DFT results

According to PBEsol (partly with r²SCAN force constants) + T-matrix and Boltzmann transport, P at the O position in B4 ZnO (charge q = 0, spin moment 1 μ_B, n_def = 1×10²⁰ cm⁻³, orientationally averaged) (remark: the same calculation in r2SCAN missed its lab check; leaves out scattering by the defect's spin or reorientation; the change in the bonds probably reaches beyond the atoms calculated; sensitive to a small gap between the defect's levels) has a lattice thermal conductivity at 300 K with defect scattering from the mass difference only of 45.9 W m-1 K-1 and a phonon thermal conductivity at 300 K with defect-induced force-constant changes but no mass difference of 28.7 W m-1 K-1.
According to rev-vdW-DF2//r²SCAN+rVV10, the etch step *NiBr + *Br → NiBr2(g) (the Ni is an adatom, and takes Br from the terrace) on NiAl(110), terrace coverage 1.1 Br/nm² (in-plane supercell area: 0.92 nm2) (remark: not checked against measurements) has a reaction energy to the adsorbed products, before desorption of -0.01 eV and a ΔE_rxn with the product adsorbed in its lowest-energy form found of -0.15 eV.
At the B3LYP-D4/C-PCM with 12 explicit outer waters level, [InF2(H2O)4]+ in aqueous media (six-coordinate octahedral, total spin 0) shows an In–F bond length (avg.) of 2.124 Å, a mean In–O(water) bond distance of 2.191 Å, a hydrogen-bond number N_HB (donor: solute, acceptor: outer waters) of 8 and a number of hydrogen bonds donated to the solute by outer-shell water molecules of 5.
At the PBEsol on HSE06 geometries level, N at the O position in α-Al2O3 (charge 0, spin 1/2, about C2 symmetry, nucleus: Al with 5 O at 1.86 to 2.00 Å and 1 N at 1.89 Å, 1.89 Å from the atom with the most spin, mean of 2 alike) (remark: the isotropic part lacks core polarization) shows an isotropic component of the aluminum-27 hyperfine interaction of -18.6 MHz and a b(²⁷Al) = (A_∥ − A_iso)/2 of 1.50 MHz.
At the r²SCAN+rVV10 level, the reaction HfCp(NMe2)3 → Hf(C5H5)(NMe2)2* + NMe2* (HfCp(NMe2)3 = (cyclopentadienyl)tris(dimethylamido)hafnium) at a full inhibitor layer of butanoic acid (bound by nPrCOOH → C4H7O2* + ½ H2; 6.3 per nm²), less one molecule per cell, on bare Ru(0001) (1.57 nm² cell) (remark: not checked against measurements; from a constrained structure, not a true saddle) shows an energy of the transition state with respect to the separated reactants of 5.21 eV, an activation energy from the adsorbed state of 5.87 eV and a change in transition-state energy due to the inhibitor (inhibited − uninhibited, most favorable site on each) of 7.69 eV.
At the scalar-relativistic Hartree-Fock level, the He + Ta system (two neutral atoms in free space) (energies in the center-of-mass system, collision at zero impact parameter, lowest state found) (remark: not checked against measurements; lacks spin-orbit coupling, which matters here) shows an apsis of the collision at 1 eV of 1.736 Å, an apsis of the collision at 3 eV of 1.457 Å, an apsis of the collision at 10 eV of 1.186 Å, an apsis of the collision at 30 eV of 0.934 Å and an apsis of the collision at 100 eV of 0.668 Å.
According to rev-vdW-DF2, breakdown of NH2NH already adsorbed on rhodium (111) into NH2* and NH* (remark: this method missed its lab check) has an activation energy from the adsorbed reactant of 0.70 eV.
According to PBEsol, Ta solute at the Σ9(114)[1-10] STGB in bcc Mo (one impurity atom per 0.84 nm²) (remark: the same calculation in r2SCAN missed its lab check) has a minimum segregation energy over all sites, relative to a substitutional site in bulk Mo (negative if bound) of -0.41 eV.
At the RPBE level, a regular Si-O bond near the interface of nitrided SiO2 on Si(001) (0.9 Å into the amorphous SiO2 from interface 1, total charge 0, reaction: among the atoms of Si-O + H2, a step that breaks H-H and forms Si-H and O-H) (remark: one path at one site in one model; a more direct path may be much lower; a higher saddle may be missing; not checked against measurements) shows an E_TS − E(site⁰) − E(H2, gas) of 3.07 eV.
At the r2SCAN level, the (201) twin boundary in β-Ga2O3 (remark: may depend on the cell's size) shows a d_min(Ga-Ga) of 2.98 Å, a shortest Ga···O contact of 1.81 Å and a d_min(O-O) of 2.47 Å.
According to ωB97X-D3(BJ), gaseous Si(CH2tBu)Cl3⁻ (doublet, anion of: trichloro(neopentyl)silane) has a Hirshfeld charge of the silicon atom of 0.17 e, a Hirshfeld charge on the neopentyl ligand of -0.26 e, a least positive chlorine partial atomic charge (Hirshfeld) of -0.34 e, a highest q_Hirshfeld among the Cl atoms of -0.24 e, an integrated spin density on the Si atom (Hirshfeld partitioning) of 0.55 and a Hirshfeld spin population on the neopentyl ligand of 0.07.
According to transition-state theory on HSE06-D3(BJ)//r²SCAN+rVV10, MoCl5 adsorbed on a full inhibitor layer of aniline (bound by aniline + OH* → C6H6N* + H2O; 4.2 per nm²), less one molecule per cell, on Cu2O(100) slab with 5.6 bridge-bonded OH per nm² (native Cu oxide model) (in-plane cell area 1.43 nm², pressure of the gas 10 Pa) (remark: not checked against measurements; its electronic state is in doubt; the adsorbed precursor is ionized, so this holds only at about one per cell; with estimated vibrations) has a log10 of the equilibrium fractional coverage of the molecular (non-dissociated) precursor state at 400 °C, ignoring its reactions of 0.0.
According to scalar-relativistic PBE0, an isolated pair of neutral Sn and Hf atoms (lowest electronic state found, spin-unrestricted) (remark: unlike r2SCAN's) has a N↑ − N↓ at 1.5 Å separation of 0.00.
At the r²SCAN+rVV10 level, one He atom in Nb2O5 with an amorphous structure (at the transition state in the bottleneck of one simulation cell, within a ring of 6 Nb and 6 O, centered 1.95 Å from the nearest atom of the unperturbed glass, shortest contact He···O 2.25 Å) (remark: a learned potential made the glass) shows a Bader atomic charge Q(He) of -0.03 e, a max. atomic displ. (host atoms) of 0.35 Å and a strain energy of the glass network of 0.14 eV.
According to r²SCAN+rVV10, one Ne atom on free-standing monolayer 1H-WS2 with two S vacancies, one in each face and as close as they can be (remark: r2SCAN+rVV10 missed its lab check on the few such cases measured) has a physical adsorption energy (negative = energetically favorable) of -0.085 eV.
At the B2GP-PLYP-D3(BJ)//ωB97X-D3(BJ) level, the gas-phase EI fragmentation ZnBr2 + e⁻ → [ZnBr]⁺ + Br + 2e⁻ (remark: not checked against measurements) shows a thermodynamic threshold (T = 0 K) of 12.44 eV.